Simulation summary

r2SCAN+rVV10 predicts that the BaZrO<sub>3</sub> (110)/InP (110) interface has a work of separation of 1.24 J m-2, a minimum interfacial distance of 2.19 Å and an interfacial dipole of -1.11 eV.

r2SCAN+rVV10 predicts that P42/mnm Ti2N(210) on R-3m CuAlO2(01-12) has a minimum interfacial distance of 2.03 Å and an interfacial dipole of 0.232 eV.

r2SCAN+rVV10 with HSE06 band edges predicts that Ge<sub>3</sub>N<sub>4</sub> (10-10)/GaAs (110) has a barrier height for holes going from Ge<sub>3</sub>N<sub>4</sub> to GaAs of -0.893 eV and a barrier height for electrons going from GaAs to Ge<sub>3</sub>N<sub>4</sub> of 1.62 eV.

r2SCAN+rVV10 gives ML GeS contacted by Co (10-10) (remark: the sheet didn't stay whole) an energy per unit area to separate the interface into unrelaxed slabs of 2.78 J m-2, a vertical distance between the monolayer and the surface of 1.61 Å, a WF of the contact of 4.86 eV and a vacuum level (VL) shift due to the added sheet of -0.722 eV.

r2SCAN meta-GGA gives Hf3S (Cmcm) a crystal density of 12.51 g/cc, an energy relative to competing phases of 95 meV per atom, a cohesive energy of the solid of 6.29 eV atom⁻¹ and a density of states at the Fermi level of 0.60 per eV per atom.

r2SCAN+rVV10 gives P-3m1 SrZn2As2(10-11) on Amm2 BaTiO3(100) a work of separation of 1.22 J m-2, a minimum interfacial distance of 2.27 Å and an interfacial dipole of -0.293 eV.

r2SCAN+rVV10 gives the Cu<sub>2</sub>SnTe<sub>3</sub> (010)/PrOBr (001) interface (remark: this method failed a lab check: work of separation) a work of separation of 0.168 J m-2.

r2SCAN+rVV10 predicts that I4/mcm TiSb2(101) on Fm-3m NiSi2(111) has a work of separation of 1.57 J m-2, a minimum interfacial distance of 2.50 Å and a work function difference (TiSb<sub>2</sub> minus NiSi<sub>2</sub>) of -0.302 eV.

r2SCAN+rVV10 with HSE06 band edges gives a Pt (100)/InP (100) stack, fit 3 (remark: this method failed a lab check: a barrier's change between two metals on one substrate) a Schottky barrier Φ<sub>n</sub> of 0.704 eV and a Schottky barrier Φ<sub>p</sub> of 0.678 eV. In the lab, Pt on InP shows a Schottky barrier for electrons of 0.51 eV (n-type) and a Schottky barrier for holes of 0.72 eV ((100) face, p-type, in air).

HSE06 + SOC predicts that Si0.03125Ge0.96875/ZnSe0.9375Te0.0625 on GaAs(110) has a barrier height for holes going from Si<sub>0.03125</sub>Ge<sub>0.96875</sub> to ZnSe<sub>0.9375</sub>Te<sub>0.0625</sub> of 1.40 eV, a calculated E<sub>g</sub>(Si<sub>0.03125</sub>Ge<sub>0.96875</sub>) of 0.720 eV and a calculated E<sub>g</sub>(ZnSe<sub>0.9375</sub>Te<sub>0.0625</sub>) of 2.19 eV.

r2SCAN with HSE06 band edges gives a Ca<sub>3</sub>Pt electrode on amorphous ZrO<sub>2</sub> (remark: a learned potential made the glass; doubtful) a Schottky barrier Φ<sub>p</sub> of 4.40 eV.

r2SCAN+rVV10 with HSE06 band edges predicts that MgI<sub>2</sub> (01-11)/NaYS<sub>2</sub> (10-14), fit 2 has a barrier height for holes going from MgI<sub>2</sub> to NaYS<sub>2</sub> of 0.183 eV and a barrier height for electrons going from NaYS<sub>2</sub> to MgI<sub>2</sub> of 1.14 eV.

HSE06 with r2SCAN's spin-orbit shift predicts that a vertical SrFI/MoSe<sub>2</sub> heterostructure of monolayers has a calculated E<sub>g</sub>(MoSe<sub>2</sub>) of 1.79 eV and a calculated E<sub>g</sub>(SrFI) of 5.42 eV.

r2SCAN+rVV10 gives a vertical MgI<sub>2</sub>/phosphorene heterostructure of monolayers an E<sub>b</sub> of 12.7 meV Å⁻², a vertical distance between the layers of 3.73 Å and an interfacial dipole of -0.120 eV.

r2SCAN+rVV10 predicts that the cubic ZnS (110)/InGaP<sub>2</sub> (001) [zincblende (100)] interface has a work of separation of 0.551 J m-2, a minimum interfacial distance of 2.26 Å and an interfacial dipole of 0.598 eV.

r2SCAN+rVV10 with HSE06 band edges predicts that a vertical BN/WSe<sub>2</sub> heterostructure of monolayers (remark: this method failed a lab check: barrier for holes) has a barrier height for holes going from WSe<sub>2</sub> to BN of 1.48 eV.

r2SCAN+rVV10 gives the InSb (110)/TiO<sub>2</sub> (110) [P4<sub>2</sub>/mnm] interface a work of separation of 0.671 J m-2, a minimum interfacial distance of 2.27 Å and an interfacial dipole of -0.574 eV.

r2SCAN+rVV10 with HSE06 band edges predicts that Mo (110) deposited on BaF<sub>2</sub> (111) has a Schottky barrier Φ<sub>n</sub> of 3.17 eV.

r2SCAN+rVV10 with HSE06 band edges gives InP (110)/SiO<sub>2</sub> (100) [P4<sub>1</sub>2<sub>1</sub>2] a barrier height for holes going from InP to SiO<sub>2</sub> of 2.90 eV and a barrier height for electrons going from SiO<sub>2</sub> to InP of -3.27 eV.

r2SCAN+rVV10 with HSE06 band edges gives Pnnm Bi2O2S(021) on P-6m2 InSe(0001) a barrier height for holes going from Bi<sub>2</sub>O<sub>2</sub>S to InSe of 0.445 eV and a barrier height for electrons going from InSe to Bi<sub>2</sub>O<sub>2</sub>S of 0.680 eV.

r2SCAN+rVV10 gives the Ti<sub>2</sub>AlC (0001)/AlF<sub>3</sub> (0001) interface a minimum interfacial distance of 2.11 Å and an interfacial dipole of -1.34 eV.

r2SCAN+rVV10 predicts that the MgS (100)/monoclinic Ga<sub>2</sub>O<sub>3</sub> (100) interface has a work of separation of 0.475 J m-2, a minimum interfacial distance of 2.24 Å and an interfacial dipole of -0.238 eV.

r2SCAN+rVV10 gives the TiC (100)/MnTe (11-20) interface (remark: this method failed a lab check: work of separation) a work of separation of 0.995 J m-2.

r2SCAN+rVV10 predicts that the zinc-blende BN (110)/NaH (100) interface has a work of separation of 0.729 J m-2, a minimum interfacial distance of 1.22 Å and an interfacial dipole of 1.65 eV.

r2SCAN+rVV10 predicts that P42/nmc ZrO2(100) on P41212 SiO2(001), fit 3 has a minimum interfacial distance of 1.66 Å and an interfacial dipole of -3.20 eV.

r2SCAN+rVV10 gives the LiZnN (110)/KMgF<sub>3</sub> (110) interface a work of separation of 0.770 J m-2, a minimum interfacial distance of 1.89 Å and an interfacial dipole of 0.924 eV.

r2SCAN+rVV10 gives the LaN (100)/La<sub>2</sub>Hf<sub>2</sub>O<sub>7</sub> (110) interface a work of separation of 1.22 J m-2, a minimum interfacial distance of 2.11 Å and an interfacial dipole of -0.496 eV.

r2SCAN+rVV10 predicts that the Hf (0001)/BeO (0001)A interface (remark: this method failed a lab check: work of separation) has a work of separation of 3.11 J m-2.

r2SCAN+rVV10 with HSE06 band edges predicts that a Ti<sub>3</sub>AlN (110)/rhombohedral BaTiO<sub>3</sub> (11-20) stack (remark: this method failed a lab check: a barrier's change between two metals on one substrate) has a Schottky barrier Φ<sub>n</sub> of 0.288 eV and a Schottky barrier Φ<sub>p</sub> of 3.38 eV.

r2SCAN meta-GGA predicts that a CrTa electrode on amorphous ZrO<sub>2</sub> (remark: a learned potential made the glass) has a vacuum work function of the separated metal slab of 4.08 eV and a work per unit area to separate the interface without relaxation of 3.51 J m-2.

r2SCAN+rVV10 with HSE06 band edges gives LaInO<sub>3</sub> (100)/CuGaSe<sub>2</sub> (110) a barrier height for holes going from LaInO<sub>3</sub> to CuGaSe<sub>2</sub> of -2.41 eV and a barrier height for electrons going from CuGaSe<sub>2</sub> to LaInO<sub>3</sub> of 0.573 eV.

r2SCAN with HSE06 band edges gives the AlGaAs<sub>2</sub> (110)/ZrC interface (remark: this method failed a lab check: a barrier's change between two contacts on one III–V crystal; this method failed a lab check: a barrier's change between two nitrides or other such compounds on Si or Ge) a Schottky barrier Φ<sub>n</sub> of 0.622 eV and a Schottky barrier Φ<sub>p</sub> of 1.12 eV.